aluminium phosphide (AlP) (F-43m, cubic), vacancy-type Frank partial dislocation, b = 1/3⟨111⟩, line direction ⟨110⟩, stacking fault on (111), lowest-energy core structure found, dislocation dipole array with core separation 19 Å
functional: r2SCAN
remark: not checked against measurements
most acute bond angle at the phosphorus core: 80 deg
widest bond angle at the phosphorus core: 164 deg
minimum relative change in atomic Voronoi volume at the P core, relative to bulk: -13.7 %
max. ΔV/V_bulk of the atomic Voronoi cells at the P core: 11.3 %

aluminium arsenide (AlAs) (F-43m, cubic), 90-degree Shockley partial, Burgers vector 1/6⟨112⟩, line along ⟨110⟩, glide plane (111), core structure: glide set, with the single-period reconstruction, dipole array with cores 20 Å apart
functional: r2SCAN
remark: not checked against measurements; the cell has little or no gap, so it may not be converged
most acute bond angle at the arsenic core: 89 deg
widest bond angle at the arsenic core: 139 deg

ZnO (P63mc), perfect basal screw dislocation, Burgers vector 1/3⟨11-20⟩, line along ⟨11-20⟩, core structure: shuffle set, in the middle of a six-membered ring, dipole array with cores 16 Å apart
functional: r2SCAN
remark: not checked against measurements
minimum bond angle in the dislocation core: 88 deg
θ_max at the core: 132 deg
minimum Voronoi atomic volume deviation from the bulk value in the core region: -2.6 %
max[(V_Voronoi − V_bulk)/V_bulk] over core atoms: 0.6 %

carborundum (SiC) (P6_3mc, hexagonal), vacancy-type Frank partial dislocation, 4H stacking, ⟨11-20⟩ line with b = 1/4[0001], fault lying in (0001), lowest-energy reconstruction found for the core, dipole array, core spacing 16 Å
functional: r2SCAN
remark: not checked against measurements
most acute bond angle at the carbon core: 91 deg
widest bond angle at the carbon core: 130 deg
minimum relative change in atomic Voronoi volume at the C core, relative to bulk: -14.0 %
max. ΔV/V_bulk of the atomic Voronoi cells at the C core: 12.5 %

AlSb (F-43m), perfect screw dislocation, Burgers vector 1/2⟨110⟩, line along ⟨110⟩, core structure: glide set, reconstructed with a double period, dipole array with cores 21 Å apart
functional: r2SCAN
remark: not checked against measurements
minimum bond angle in the dislocation core: 89 deg
θ_max at the core: 128 deg
minimum Voronoi atomic volume deviation from the bulk value in the core region: -3.7 %
max[(V_Voronoi − V_bulk)/V_bulk] over core atoms: 8.8 %

zinc telluride (ZnTe) (F-43m, cubic), 90-degree Shockley partial, dislocation with b = 1/6⟨112⟩ lying along ⟨110⟩ in the (111) slip plane, lowest-lying core structure located, periodic dipole model, 20 Å between cores
functional: r2SCAN
remark: not checked against measurements; the cell has little or no gap, so it may not be converged
most acute bond angle at the zinc core: 86 deg
widest bond angle at the zinc core: 138 deg

indium(III) arsenide (InAs) (F-43m, cubic), 30-degree Shockley partial, Burgers vector 1/6⟨112⟩, line along ⟨110⟩, glide plane (111), core structure: glide set, with its core atoms paired along the line, dipole array with cores 21 Å apart
functional: r2SCAN
remark: not checked against measurements; the cell has little or no gap, so it may not be converged
most acute bond angle at the arsenic core: 90 deg
widest bond angle at the arsenic core: 125 deg